Q: What does r2SCAN meta-GGA give for an O atom (bonded to 3 In and 1 Ga at 1.99 to 2.28 Å) in amorphous In-Ga-Zn oxide (In:Ga:Zn = 3:1:1) (defect-free, quenched sample 2) (remark: such values missed their lab check; a learned potential made the glass)?
A: The ¹⁷O QCC (C_Q) is 2.02 MHz and the EFG asymmetry parameter η is 0.84.

Task: estimate the DFT (PBEsol) result for the Σ5 (670)/(9-20)[001] asymmetric tilt grain boundary in fcc Cu (remark: the same calculation in r2SCAN missed its lab check).
Answer: grain-boundary energy, γGB 1.119 J m⁻²

Q: What does ωB97X-D3(BJ) give for the gas-phase reaction Si(OCH3)3(CH2CH2CH3) + Si(O)(OSiH3)3 → Si(OCH3)3(CH2CH2CH2) + Si(OH)(OSiH3)3 (second reactant: a molecular model of a non-bridging oxygen, which is an Si-O radical; surface modeled: silica)?
A: The entropy of reaction at 298 K and 1 bar is 1.7 J/(mol K) and the zero-point energy correction to the reaction enthalpy is -8.7 kJ mol⁻¹.

Task: estimate the optB88-vdW//rev-vdW-DF2 result for the splitting of Ni(PF3)4* into Ni(PF3)3* and PF3* on the NiSi2(111) surface with silicon as the outermost layer (remark: this method puts whole depositions too far uphill).
Answer: ΔE_rxn (species adsorbed separately) -0.10 eV

Q: What does r²SCAN + Landauer transport give for the CsCl-type RhAl(110) / about 10 Å of melt-quenched TiN / CsCl-type RhAl(110) junction (the lowest in energy of 3 small samples, listed from the bottom up, close-packed rows parallel) (remark: this method missed its lab check on sharp joins of pure metals; a learned potential made the glass)?
A: The Sharvin-corrected specific resistance is 10.8 fΩ m², the electron reflection coefficient R (mean) is 81.8 % and the ballistic Landauer conductance per unit area is 0.07575 ×10¹⁵ S/m².

Q: What does harmonic transition-state theory on r²SCAN+rVV10//rev-vdW-DF2 give for the reaction MoO2Br2* → MoO2Br* + Br* on Mo(110) precovered with 10.7 Si per nm² (1.12 nm² cell) (remark: the same calculation in rev-vdW-DF2 missed its lab check on clean surfaces' barriers; an adsorbed state may be short-lived; no saddle, as the path falls straight to the products; may be too fast, as any rise to the separated fragments isn't counted)?
A: The decadic logarithm of the forward rate coefficient in s⁻¹ at 200 °C is 12.9, the decadic logarithm of the forward rate coefficient in s⁻¹ at 300 °C is 12.8 and the decadic logarithm of the forward rate coefficient in s⁻¹ at 400 °C is 12.8.

Task: estimate the r2SCAN meta-GGA result for an O atom (bonded to 2 In and 2 Zn; 3.78 Å from the defect) at interstitial H (charge +1; as a hydroxyl; nearest metals Ga at 2.4 Å, In at 2.6 Å, Zn at 3.2 Å, Zn at 3.4 Å and Ga at 3.8 Å) in a-InGaZnO4 (low density, 5.24 g/cc) (remark: such values missed their lab check; a learned potential made the glass; the structure isn't a minimum in HSE06).
Answer: ¹⁷O QCC (C_Q) 2.21 MHz and EFG asymmetry parameter η 0.74

Q: What does rev-vdW-DF2 give for the IrCl(CO)3* + H* → Ir(CO)3* + HCl* step on the (111) surface of Ir?
A: The transition-state Ir–Cl bond length for the bond being broken is 3.61 Å, the transition-state Cl–H distance for the bond being formed is 1.36 Å, the transition-state imaginary-mode wavenumber with immobile slab atoms, sign dropped is 77 cm^-1, the net Bader charge of the adsorbate at the transition state is -0.22 e and the change in forward activation energy on including zero-point energy is -0.06 eV.

Q: What does ωB97M-V//ωB97X-D3(BJ) give for the gas-phase electron-impact dissociative ionization BaO + e⁻ → Ba⁺ + O + 2e⁻ (remark: not checked against measurements)?
A: The 0 K thermochemical threshold energy is 10.79 eV.

Task: estimate the r²SCAN+rVV10 result for one K atom on free-standing pristine monolayer 1T-ZrS2 (remark: this method missed its lab check).
Answer: E_bind at the most favourable binding site, free-atom reference, positive when bound 3.01 eV and energy at the most stable site relative to bulk K -2.09 eV

Q: What does PBEsol ΔSCF on r²SCAN geometries give for the H–vacancy complex (H_i–V_F) in CaF2 [Fm-3m] (charge 0, atom: Ca with 1 H at 2.35 Å and 7 F at 2.35 to 2.36 Å, 2.4 Å from the defect) (remark: such values missed their lab check, which had only other elements; the H fills the vacancy)?
A: The Ca 2p XPS chemical shift relative to the defect-free host is -0.27 eV.

Q: What does r²SCAN+rVV10 on r²SCAN geometries give for an extra Cd atom in fluorosilicate glass (SiOF) with 7% F (Fermi level at mid-gap) (remark: not checked against measurements; the glass is a bond-switching model; no lower charge was tried)?
A: The energetically favoured charge state is 0.00 e.

Task: estimate the r²SCAN+SOC result for Nb (r2SCAN structure).
Answer: resistivity–mean free path product, constant-λ approximation 3.97 ×10⁻¹⁶ Ω m²

Task: estimate the r²SCAN+rVV10 result for the reaction Si-Si + NH3 → Si-NH2 + H-Si of one molecule with one Si-Si bond in hydrogenated amorphous Si network (H12Si108) in which 10% of the atoms are H (at one 2.33 Å bond picked as typical, with the attacked Si bonded to 4 Si, and the leaving Si to 4 Si at angles of 98°, 99° and 102° to the bond, in the product) (remark: a learned potential made the glass; other bonds change too).
Answer: Si–Si distance between the attacked center and the leaving atom 3.36 Å, distance from the molecule-derived N to the attacked Si site 1.81 Å, r(N_mol···H_transferred) 3.48 Å and leaving Si–transferred H separation 1.54 Å

Task: estimate the HSE06 hybrid DFT result for interstitial H in amorphous In-Ga-Zn oxide (In:Ga:Zn = 1:3:6) (mean over sites) (remark: a learned potential made the glass; not checked against measurements; leaves out levels buried in the valence band, so may be too shallow; some of its traps are shallow in r2SCAN, and may ionise in a larger cell).
Answer: filled Kohn-Sham defect level relative to the conduction band minimum (charge -1, as a hydroxyl beside two trapped electrons) -1.08 eV

Task: estimate the r²SCAN + Boltzmann transport with a constant relaxation time result for Zr5RuSb3 [P63/mcm] (r2SCAN structure) (remark: this method missed its lab check on Hall coefficients for a constant mean free path; the mean Hall coefficient's sign depends on the scattering that is assumed).
Answer: ordinary RH at 295 K (H ∥ a, low-field limit, negative if electron-like) 5.09 ×10⁻¹⁰ m³/C, ordinary weak-field Hall coefficient at 295 K with the field along the c axis (negative for electron-like carriers) -13.3 ×10⁻¹⁰ m³/C and orientation-averaged normal Hall coefficient at 295 K (low field, negative for n-type conduction) -1.04 ×10⁻¹⁰ m³/C

Task: estimate the B2GP-PLYP-D3(BJ)//ωB97X-D3(BJ) result for the gas-phase ion-pair formation e⁻ + MoO2(Me-amd) → MoO2⁻ + Me-amd⁺ (rearranged) + e⁻ (Me-amd: N,N'-dimethylacetamidinato) (remark: not checked against measurements).
Answer: 0 K thermochemical threshold energy 11.51 eV

Q: What does r²SCAN on HSE06 geometries give for Ge-site Al (Al_Ge) in rutile GeO2 [P42/mnm] (charge 0, spin 1/2, about Cs symmetry, nucleus: O with 3 Ge at 1.89 to 1.90 Å, 2.66 Å from the atom with the most spin, mean of 2 alike) (remark: in a test radical the isotropic part was over 25% off the all-electron value)?
A: The isotropic ¹⁷O hyperfine constant A_iso is -3.01 MHz and the axial component of the ¹⁷O hyperfine tensor, (A∥ − A_iso)/2 is -5.68 MHz.

Q: What does RPBE + dilute-defect thermodynamics give for La on Al's site in Al2La [Fd-3m] (remark: not checked against measurements)?
A: The effective defect formation energy in the stoichiometric compound at low temperature is 1.83 eV.

Q: What does r2SCAN meta-GGA give for Si-site B (B_Si) in 4H-SiC [P63mc] (4H polytype, charge -1, C3v symmetry, local vibrational mode: the 3rd highest of 3, mostly of atoms other than the defect's B, in a phonon gap) (remark: its lab check passed, but had no case like this)?
A: The harmonic vibrational frequency is 665 cm^-1, the ω_harm (defect B: ¹¹B → ¹⁰B) is 668 cm^-1 and the harmonic vibrational frequency with carbon-13 substituted for carbon-12 at a neighbouring site 1.79 Å from the defect's boron atom is 653 cm^-1.

Task: estimate the optB88-vdW//rev-vdW-DF2 result for AlCl2F adsorbed on Al-terminated γ-TiAl(110) (remark: the same calculation in rev-vdW-DF2 missed its lab check on binding energies).
Answer: harmonic-oscillator adsorption free energy at 10 Pa, 200 °C -0.81 eV, harmonic-oscillator adsorption free energy at 10 Pa, 300 °C -0.54 eV and harmonic-oscillator adsorption free energy at 10 Pa, 400 °C -0.29 eV

Q: What does PBEsol + Landauer transport give for the Σ33 (554)[1-10] symmetric tilt grain boundary in bcc Ta (remark: the same calculation in r2SCAN missed its lab check)?
A: The Sharvin-corrected specific resistance is 0.612 fΩ m², the electron reflection coefficient R (mean) is 52.0 % and the ballistic Landauer conductance per unit area is 0.8499 ×10¹⁵ S/m².

Task: estimate the r²SCAN+rVV10 result for polar orthorhombic HfO2 (space group Pca2_1) with 12.5% of the cations replaced by Al and 12.5% by Nb (stress-free, one quasi-random Hf24Al4Nb4O64 cell, single domain, axis 1 the long one and 3 along the polarization as counted from fluorite) (remark: not checked against measurements; uncertain, as one strain is very soft).
Answer: piezoelectric coefficient d33 -6.1 pm/V, piezoelectric coefficient d31 -19.8 pm/V, piezoelectric coefficient d32 -0.1 pm/V, piezoelectric coefficient d15 -17.3 pm/V and piezoelectric coefficient d24 0.9 pm/V

Q: What does scalar-relativistic r²SCAN give for an isolated pair of neutral He and Si atoms (lowest electronic state found, relative to the separate atoms) (remark: not checked against measurements)?
A: The potential energy of interaction with the atoms 0.6 Å apart is 66.43 eV, the potential energy of interaction with the atoms 0.7 Å apart is 39.45 eV, the potential energy of interaction with the atoms 0.8 Å apart is 23.59 eV, the potential energy of interaction with the atoms 0.9 Å apart is 14.26 eV, the potential energy of interaction with the atoms 1 Å apart is 8.750 eV and the potential energy of interaction with the atoms 1.1 Å apart is 5.480 eV.

Task: estimate the r2SCAN meta-GGA result for tetragonal (P42/nmc) ZrO2 doped with 3.12 at.% Ti (cation basis) (stress-free, one quasi-random Zr31TiO64 cell) (remark: the same calculation in r2SCAN+rVV10 missed its lab check).
Answer: energy relative to the polar orthorhombic Pca2_1 phase 24.0 meV per formula unit

Task: estimate the r²SCAN+rVV10 result for an M-phase (P21/c) HfO2 (-111) film with 5 layers of metal ions and vacuum on both sides (with 1 × (O added as a peroxide) on each face per 44 Å² cell) (remark: not checked against measurements).
Answer: cation interlayer relaxation Δd_1,2 vs. bulk (counted from the surface inward, top and bottom averaged) 0.7 % and cation interlayer relaxation Δd_2,3 vs. bulk (counted from the surface inward, top and bottom averaged) 0.1 %

Q: What does PBEsol (partly with r²SCAN force constants) + T-matrix and Boltzmann transport give for Ga-site Ti (Ti_Ga) in monoclinic Ga2O3 (octahedral Ga site, charge +1, no free-carrier scattering, 1e20 defects/cm³, averaged over directions) (remark: the same calculation in r2SCAN missed its lab check on dopants that give free carriers; the defect's scattering is probably a little low; the change in the bonds probably reaches beyond the atoms calculated)?
A: The κ_lat at 300 K with the defect modeled as a pure force-constant perturbation is 16.1 W/m-K.

Q: What does ωB97M-V/SMD//B3LYP-D4 with no outer waters and a literature proton hydration energy give for the aqueous half-reaction [MoO2F3(OH)]²⁻ + e⁻ ⇌ [MoO2F3(OH)]³⁻ (remark: this method missed its lab check; the method's mean absolute error on like measurements is 0.49 V)?
A: The E° vs SHE is -1.08 V.

Task: estimate the r2SCAN meta-GGA result for an O atom (bonded to 2 In and 2 Zn at 2.01 to 2.16 Å) in amorphous indium-zinc oxide (1:3 In:Zn) (defect-free, quenched sample 3) (remark: such values missed their lab check; a learned potential made the glass).
Answer: ¹⁷O QCC (C_Q) -2.06 MHz and EFG asymmetry parameter η 0.75

Task: estimate the DFT-LDA result for ZB AlN containing silicon dopants on 12.5% of cation sites and compensating cation vacancies at a site fraction of 4.17% (stress-free, one quasi-random Al40Si6N48 cell) (remark: not checked against measurements).
Answer: a lattice parameter 4.319 Å

Q: What does r²SCAN-D4//ωB97X-D3(BJ) give for the gas-phase dissociative ionization e⁻ + NbO(OMe) → NbO⁺ + OCH3 + 2 e⁻ (remark: not checked against measurements)?
A: The 0 K thermochemical threshold energy is 11.55 eV.

Task: estimate the DFT (PBEsol) result for the band of the scissor of BH2 bonded to Ge and Si (one mode per cell) at the reacting site after the step BH3(g) → BH2* + H* (at the two atoms of one dimer (bare Si and bare Ge)) on Si(001)-(2×1) surface terminated with hydrogen except at the reaction site (2.4 nm² cell) (remark: not checked against measurements; the product may have lower forms).
Answer: infrared intensity I⊥ (per cell, field perpendicular to the surface plane) 5.5 km/mol